Formula, Case, Method, Remark, Isotropic hyperfine coupling constant of ¹⁷⁷Hf [MHz], ¹⁷⁷Hf anisotropic hyperfine parameter b (A∥ = a + 2b) [MHz]
m-HfO₂, "complex of a magnesium substitutional on hafnium and a nitrogen substitutional on oxygen, charge +2, spin 1/2, on the O site with 3 Hf at a mean 2.08 Å, about C1 symmetry, nucleus: Hf with 7 O at 2.07 to 2.26 Å, 3.31 Å from the atom with the most spin", DD-PBE0 on HSE06 geometries, the isotropic part lacks core polarization, 21.6, 2.49